r²SCAN+rVV10 gives the reaction Al* + 3 F* + H2O(g) → Al vacancy + AlF2(OH)(g) + HF(g) at a top Al atom (originally bonded to 6 F) on α-AlF₃(011̄2) at the hexacoordinated surface site (1.92 nm² surface cell) (remark: this method missed its lab check on which materials etch) a ΔE_rxn per atom removed (overall reaction) of 6.21 eV.
ωB97M-V//r²SCAN+rVV10 gives the reaction Ga* + 3 F* + 2 Zn(C2H5)2(g) → Ga vacancy + GaF(C2H5)2(g) + 2 ZnF(C2H5)(g) at a top Ga atom (originally bonded to 5 F) on amorphous-phase GaF₃ (1.39 nm² surface cell) (remark: r2SCAN+rVV10 missed its lab check on which materials etch; one site of one small amorphous model) a ΔE_rxn per atom removed (overall reaction) of 2.09 eV.